{"formula": "polar orthorhombic (Pca21) HfO2 with Ce on 6.25% of the cation sites", "case": "clamped to the polar phase's (001) plane at +3% biaxial strain, in its own lowest orientation, one quasi-random Hf30Ce2O64 cell", "xc": "r2SCAN", "remark": "not checked against measurements", "relative energy with respect to the ferroelectric Pca2_1 film [meV per formula unit]": -23.5}